transition-state theory on optB88-vdW//r2SCAN+rVV10 predicts that the reaction Mo(CO)6 → Mo(CO)5* + CO at a full inhibitor layer of acetylacetone (enol) (bound by Hacac + NH2* → C5H7O2* + NH3; 3.4 per nm²) on amorphous Si3N4 surface with 4.3 NH2 nm⁻² and 4.3 NH nm⁻² (1.16 nm² supercell, gas pressure 10 Pa) (remark: not checked against measurements; from a constrained structure, not a true saddle; its edge-sharing tetrahedra may be unusually reactive; one patch of a glass that a learned potential made; the final products' energy is unknown; the slab has a lower form; with estimated vibrations) has a log10 of the net rate per site in s⁻¹, ignoring competing reactions (150 °C) of -66.9, a log10 of the net rate per site in s⁻¹, ignoring competing reactions (250 °C) of -54.1 and a log10 of the net rate per site in s⁻¹, ignoring competing reactions (350 °C) of -45.5. transition-state theory on ωB97M-V//r2SCAN+rVV10 predicts that the reaction [C5H7O2]* + Hf(OtBu)4 → OtBu* + [C5H7O2]Hf(OtBu)3* (Hf(OtBu)4 = tetrakis(tert-butoxo)hafnium) at a full inhibitor layer of acetylacetone (enol) (bound by Hacac + OH* → C5H7O2* + H2O; 3.3 per nm²) on amorphous HfO2 with 6.7 OH per nm² (1.19 nm² cell, gas at 10 Pa) (remark: not checked against measurements; a higher saddle may lie on the way; a product has no bond to the surface, and might desorb; an unconfirmed saddle; crowded by its periodic images; one patch of a glass that a learned potential made; with estimated vibrations) has a log10 of the net rate per site in s⁻¹, ignoring competing reactions (150 °C) of -33.5, a log10 of the net rate per site in s⁻¹, ignoring competing reactions (250 °C) of -28.7 and a log10 of the net rate per site in s⁻¹, ignoring competing reactions (350 °C) of -25.4.